First-principles data

| compound | symmetry | case | theory | remark | specific surface energy [J/m²] |
|---|---|---|---|---|---|
| MnAu3 (0001) | P6_3/mmc, No. 194 | film thickness 11.7 Å | optPBE-vdW | not the ground state; doubtful: it includes the strain energy of another functional's geometry | 0.91 |
| OsAl (110) | Pm-3m, No. 221 | film thickness 10.6 Å | r2SCAN+rVV10 | doubtful: it includes the strain energy of another functional's geometry | 2.96 |